Computed values

## free-standing (001) slab of antipolar orthorhombic (Pbca) HfO2 with 6 cation layers, indexing cell 10.0 × 5.2 × 5.0 Å, biaxial strain: +1.5%, adsorbates: none
r2SCAN+rVV10 results
remark: not checked against measurements; the k-mesh can miss a band edge
average ionization potential of the two surfaces: 7.23 eV
electron affinity averaged over both surfaces: 3.15 eV
theoretical Eg (counting any surface states): 4.08 eV

## isolated slab with 6 metal-atom layers built from bulk ferroelectric Pca21 Hf0.5Zr0.5O2 in the (010) orientation, polar along c, Hf and Zr ordered in alternate layers, after adsorption of 2 HCl on each face of the 27 Å² cell
r2SCAN+rVV10 results
remark: not checked against measurements; sensitive to the arrangement of H; the k-mesh can miss a band edge
average ionization potential of the two surfaces: 8.05 eV
electron affinity averaged over both surfaces: 4.21 eV
theoretical Eg (counting any surface states): 3.85 eV

## M-phase (P21/c) ZrO2 (110) film with 8 layers of metal ions and vacuum on both sides, HF coverage of 3 per 39 Å² on each side
r2SCAN+rVV10 results
remark: the same calculation in HSE06 missed its lab check; sensitive to the arrangement of H; the k-mesh can miss a band edge
E_vac − E_VBM(bulk) averaged over both surfaces: 8.01 eV